Computed values

With detailed balance with unit sticking on optB88-vdW//rev-vdW-DF2, we obtain for cyclo-CH2CH2CH2CH2CH2CH2CH2CH2_ads at the Cu(111) surface (remark: the same calculation in rev-vdW-DF2 missed its lab check on binding energies) a log10 of the desorption rate constant in s⁻¹ (200 °C) of 8.3, a log10 of the desorption rate constant in s⁻¹ (300 °C) of 9.6 and a log10 of the desorption rate constant in s⁻¹ (400 °C) of 10.5.